DFT results

According to HISS, V_O + S near the interface of a-Al₂O₃ on a-SiO₂ (0.6 Å into the amorphous Al2O3 from interface 1) (remark: one site in one model; a lower structure may be missing; not checked against measurements) has a passivation energy E_pass (orthorhombic S₈ reference, negative = exothermic) at midgap Fermi level of amorphous Al₂O₃ of -1.32 eV and a passivation reaction energy (negative if exothermic) from H₂S, releasing H₂, Fermi level at mid-gap of amorphous Al₂O₃ of -0.82 eV.
According to HISS, a Si dangling bond (backed by two N and one O) with added S near the interface of SiO2 on Si3N4 (0.7 Å into the amorphous Si3N4 from interface 2) (remark: one site in one model; the site was built around H, so may be tight; a lower structure may be missing; not checked against measurements) has a passivation energy E_pass (orthorhombic S₈ reference, negative = exothermic) at midgap Fermi level of amorphous Si₃N₄ of -0.70 eV and a passivation reaction energy (negative if exothermic) from H₂S, releasing H₂, Fermi level at mid-gap of amorphous Si₃N₄ of -0.20 eV.
According to HSE06, V_O + S near the interface of a-HfO₂ on a-In₃GaZn₂O₈ (0.5 Å into the amorphous In3GaZn2O8 from interface 1) (remark: one site in one model; a lower structure may be missing; includes a wider rearrangement of the stack; not checked against measurements) has a passivation energy E_pass (orthorhombic S₈ reference, negative = exothermic) at midgap Fermi level of amorphous In₃GaZn₂O₈ of -1.95 eV and a passivation reaction energy (negative if exothermic) from H₂S, releasing H₂, Fermi level at mid-gap of amorphous In₃GaZn₂O₈ of -1.52 eV.
At the r2SCAN level, an O vacancy with added S near the interface of amorphous SiO2 on amorphous InGaZnO4 (6.4 Å into the amorphous InGaZnO4 from interface 1) (remark: one site in one model; a nearby site is lower; a lower state of another sort isn't counted; a lower structure may be missing; the passivant doesn't stay bonded at the defect; includes a wider rearrangement of the stack; an unsure charge correction; not checked against measurements) shows a passivation energy E_pass (orthorhombic S₈ reference, negative = exothermic) at midgap Fermi level of amorphous InGaZnO₄ of -1.08 eV and a passivation reaction energy (negative if exothermic) from H₂S, releasing H₂, Fermi level at mid-gap of amorphous InGaZnO₄ of -0.80 eV.